strontium tin arsenide Sr3SnAs4 [Pnma] by r²SCAN+rVV10 => nearest neighbours (As–As) 2.47 Å, nearest neighbours (Sn–As) 2.54 Å, nearest neighbours (Sr–As) 3.03 Å
CdGaON [Pca21] by r2SCAN => nearest neighbours (Ga–N) 1.92 Å, nearest neighbours (Ga–O) 1.92 Å, nearest neighbours (Cd–N) 2.19 Å
strontium cobalt indium oxide Sr3CoInO6 [R-3c] by r²SCAN+U => nearest neighbours (Co–O) 1.96 Å, nearest neighbours (In–O) 2.20 Å, nearest neighbours (Sr–O) 2.54 Å
thallium cobalt ruthenium fluoride Tl2Co3RuF12 [C2/m] by r²SCAN+U => nearest neighbours (Ru–F) 1.92 Å, nearest neighbours (Co–F) 1.99 Å, nearest neighbours (Tl–F) 2.70 Å
Mg3IrAl3Ge2 [P-62m] by r2SCAN => nearest neighbours (Ir–Al) 2.56 Å, nearest neighbours (Al–Ge) 2.62 Å, nearest neighbours (Mg–Ir) 2.70 Å
Tb2Re3Si5 [P4/mnc] by r2SCAN => nearest neighbours (Re–Si) 2.46 Å, nearest neighbours (Tb–Si) 2.85 Å
lithium actinium neptunium oxide LiAcNpO5 [C2/c] by r2SCAN => nearest neighbours (Li–O) 1.97 Å, nearest neighbours (Np–O) 2.00 Å, nearest neighbours (Ac–O) 2.46 Å
La2Y2Si2O [I4/mmm] by r2SCAN => nearest neighbours (Y–O) 2.27 Å, nearest neighbours (La–O) 2.93 Å, nearest neighbours (Y–Si) 3.08 Å
mercury indium zirconium bromide HgIn2ZrBr6 [R3] by r²SCAN+rVV10 => nearest neighbours (Zr–Br) 2.61 Å, nearest neighbours (In–Br) 3.18 Å, nearest neighbours (Hg–In) 3.29 Å
CoF3 [I4/mcm] by r²SCAN+U => nearest neighbours (Co–F) 1.84 Å
TaRh2Au intermetallic [Pmmn] by r2SCAN => nearest neighbours (Ta–Rh) 2.71 Å, nearest neighbours (Rh–Au) 2.73 Å
Ba2MgAg6Zn [C2/m] by r2SCAN => nearest neighbours (Ag–Zn) 2.62 Å, nearest neighbours (Mg–Ag) 2.74 Å, nearest neighbours (Ba–Ag) 3.44 Å